Computed values

the reaction RuOF3* → RuF3* + O* on Ru(0001) was studied in RPBE//rev-vdW-DF2, where its reaction barrier measured from the adsorbed reactant equals 0.46 eV.
MoHO2Br* dissociation to MoO2Br* + H* at the (110) surface of molybdenum was studied in rev-vdW-DF2 (remark: this method missed its lab check), where its reaction barrier measured from the adsorbed reactant equals 0.43 eV.